## Ta$_3$WTi$_2$C$_6$ in #164, +0.5% [11$\bar{2}$0] uniaxial strain
vdW-DF3-opt1 results
cell volume per atom: 10.6 Å³ per atom

## Sc4CoCu3 in P4/mmm
DFT (LDA) results
wavenumber of the lowest-lying optical phonon at the Brillouin zone centre (negative if imaginary): 72.33 cm-1

## SrMgSCl$_2$ in #10
rVV10 results
conduction-band effective mass: 0.34 m_0

## Hf$_2$Ir$_2$Co$_2$InSn in #115, at the lattice parameters of Hf$_2$Ir$_2$Co$_2$ZnIn
DFT-PBEsol results
power reflection coefficient at 589 nm: 47.78 %
index of refraction n for 589 nm light: 4.133
589 nm extinction coefficient: 2.304
index of refraction n for 193 nm light: 1.762
193 nm extinction coefficient: 2.386

## antiperovskite Y$_3$SnC
hybrid DFT (HSE06) results
formation energy from the elements: -0.80 eV atom⁻¹

## Co3RuNi4Si4 in P-1, +1% biaxial strain in the (100) plane
hybrid DFT (HSE06) results
N(E) within ~0.4 eV of E$_F$: 0.495 states/eV per atom

## InAl$_3$P$_2$As$_2$ in #160
DFT-PBEsol results
formation energy from the elements: -0.41 eV atom⁻¹

## MnPt9Au2 in P4/mmm, +0.75% biaxial strain in the (100) plane
r²SCAN+SOC results
magnetization M: 0.40 μB/atom

## coesite (silica), (010) biaxial strain, ε = +1.6%
non-SCC DFTB (tight binding) results
total energy per atom referenced to zero strain: 4.292 meV/atom
mean in-plane stress σ$_∥$ (positive = tensile): 3.879 GPa

## LaCuGa$_3$ in #107, +2% [110] uniaxial strain
DFT (r2SCAN) results
average transverse strain: -0.479 %

## thortveitite-type indium disilicate, at 10 GPa
evGW0@r²SCAN results
calculated E$_g$^dir: 6.063 eV
median photon energy hν for optical transitions: 14.50 eV

## CrAl in #227
HISS results
largest local spin magnetic moment μ$_{spin}$: 3.898 μB

## TaMoAsBi in #44
DFT (r2SCAN) results
formation energy from the elements: 0.16 eV atom⁻¹

## Pt$_5$Cu$_7$ in #65
BEEF-vdW results
remark: doubtful: it includes the strain energy of another functional's geometry
formation energy from the elements: -0.05 eV atom⁻¹

## TiGa$_2$ in #65, +1.2% [010] uniaxial strain
DFT (r2SCAN) results
N(E) within ~0.2 eV of E$_F$: 0.398 states/eV per atom
total energy per atom referenced to zero strain: 0.929 meV/atom
uniaxial stress (tension positive): 1.952 GPa

## FePd$_2$Al$_3$ in #123
DFT-PBEsol results
N(E) within ~0.2 eV of E$_F$: 0.476 states/eV per atom
G$_H$: 75.57 GPa
polycrystalline Young's modulus (Hill): 198.6 GPa
elastic modulus C$_{11}$: 269.6 GPa
elastic modulus C$_{12}$: 116.7 GPa
elastic modulus C$_{13}$: 154.8 GPa